Computed values

compound  space group  theory  remark  dissociative adsorption barrier of gas-phase H2 (r2SCAN) [eV]
hexagonal Sc6 Te2 Zn1(10-10) surface  P-62m  the study of a molecule's splitting in DFT (r2SCAN, on a path from the gas that only a learned potential relaxed)  on (10−10)  0